DFT results

formula & symmetry & system & theory & remark & result \\
\hline
RhAs3 & Im-3 & (211) surface, ending in As over 2 Rh & r2SCAN & - & work function Φ 4.7 eV \\
Hf3Co2Si3 & #63 & neutral cobalt vacancy defect (Vac_Co), Co-rich & r2SCAN & - & E_f (unrelaxed) 1.92 eV; net magnetic moment change Δμ -1.2 μ_B \\
baddeleyite (ZrO2) & - & substitutional strontium on the zirconium site next to substitutional calcium on the zirconium site (Sr_Zr–Ca_Zr) & HSE06 & the host may rearrange around Ca_Zr–Sr_Zr(-2); the host may rearrange around Sr_Zr(0) & binding energy (> 0 is attractive) for Ca_Zr′′ + Sr_Zr^{×} → (Ca_Zr-Sr_Zr)′′ 0.98 eV \\
Hf2ON2 & #139 & interstitial nitrogen (N_i) & r2SCAN with HSE06 band edges & further charges may be stable & no. of unpaired e⁻ (charge +3) 0.00; no. of unpaired e⁻ (charge +1) 0.00; no. of unpaired e⁻ (charge 0) 1; no. of unpaired e⁻ (charge -1) 0.00 \\
EuRhSi3(101) & #107 & top layer a half-occupied layer of Eu, then Si & r2SCAN & - & work function Φ 3.1 eV \\
C7H7LaN2O8(11-2) & #2 & top layer H (out of H2O2), then HO (out of H2O), H (out of H2O), H, HO2 (out of H2O2) and H, from the bulk band edges & r2SCAN+rVV10 & - & IP 6.7 eV \\
monoclinic LaVO4 & - & substitutional nitrogen on the oxygen site (N_O), Wyckoff site 4e at 0.34, 0.61, 0.02, growth conditions giving the lowest defect formation energy & r2SCAN with HSE06 band edges & further charges may be stable & defect formation energy at the valence band maximum (q = +3) -2.97 eV; defect formation energy at the valence band maximum (q = +2) -1.09 eV; defect formation energy at the valence band maximum (q = +1) 0.60 eV; defect formation energy at the valence band maximum (q = 0) 2.90 eV; defect formation energy at the valence band maximum (q = -1) 4.89 eV \\
Hf2N2S & Immm & Mn on Hf's site & r2SCAN with HSE06 band edges & further charges may be stable & trap level Et − Ev (0/1-) 0.60 eV; trap depth Ec − Et (0/1-) 2.60 eV; trap level Et − Ev (1-/2-) 1.98 eV; trap depth Ec − Et (1-/2-) 1.22 eV \\
Zr2Ni2InSb(112) & #122 & top layer 2 Zr, then 2 Ni, from the bulk band edges & r2SCAN & - & E_vac − E_CBM 2.9 eV \\
BaCaMnTe3(130) & #63 & top layer Mn, then Ba, from the bulk band edges & r2SCAN+rVV10 & - & IP 4.5 eV \\
Y2WO6 & P212121 & F on O's site, site 4a at 0.08 0.84 0.03 & r2SCAN with HSE06 band edges & - & emission linewidth at 300 K for hole capture by the 0 charge state 0.69 eV \\
hafnon (HfSiO4) & - & hafnium vacancy defect next to substitutional fluorine on the oxygen site (Vac_Hf–F_O) & HSE06 & - & net spin moment at charge -1 0 μ_B; net spin moment at charge -3 0 μ_B \\